With DFT-r2SCAN, we obtain for a dilute Al solute in MgPd2Sb [Fm-3m] (remark: it replaces Sb) a heat of solution at saturation of 0.27 eV and a change of volume of -8.3 Å³ per solute atom.